Task: estimate the r2SCAN+rVV10 result for the band of the bend of SiH bonded to three Si (2 modes per cell) at the reacting site after the step GeH4(g) → GeH3* + H* (at neighbouring atoms of two dimers in one row (bare Si and bare Ge)) on clean 2×1-reconstructed Si(001) surface (simulation cell of 2.4 nm²) (remark: the product may have lower forms).
Answer: harmonic vibrational frequency (intensity-weighted average) 624 1/cm and vibrational wavenumber in the harmonic approximation with hydrogen exchanged for deuterium 459 1/cm

Q: What does r2SCAN+rVV10 give for the band of the bend of OH bonded to Hf and Zr (the higher in wavenumber of 2 such; one mode per cell) at the reacting site after the step Hf-O-H* + ZrCl4 → Hf-O-ZrCl3* + HCl (earlier: HfCl4 binds at O-H and loses Cl as HCl, then H2O replaces the grafted group's Cl with OH, releasing HCl (three times)) on α-cristobalite SiO$_2$(101) surface with 4.9 single silanol groups per nm² (simulation cell of 1.6 nm²) (remark: such values missed their lab check in r2SCAN+rVV10; the product may have lower forms)?
A: The band position (harmonic approximation) is 774 1/cm.

Q: What does rev-vdW-DF2 give for the band of the bend of OH bonded to two Hf (the 2nd highest in wavenumber of 5 such; one mode per cell) at the reacting site after the step O-H* + HfBr4 → O-HfBr3* + HBr on hydroxylated ($\bar{1}$11)-oriented monoclinic HfO$_2$ surface with 2.3 × 10¹⁴ terminal and 2.3 × 10¹⁴ bridging OH per cm² (simulation cell of 1.3 nm²) (remark: such values missed their lab check in r2SCAN+rVV10; the product may have lower forms)?
A: The band position (harmonic approximation) is 933 1/cm.

Q: What does DFT-PBEsol give for the band of the antisymmetric deformation of CH3 bonded to N (4 modes per cell) at the reacting site after the step N-H* + SiMe3(NMe2) → N-SiMe2(NMe2)* + CH4 on β-Si$_3$N$_4$(0001) with NH$_2$ and NH coverages of 6.0 and 6.0 nm⁻² (simulation cell of 1.5 nm²) (remark: such values missed their lab check in r2SCAN+rVV10; the product may have lower forms)?
A: The harmonic vibrational frequency (intensity-weighted average) is 1416 1/cm.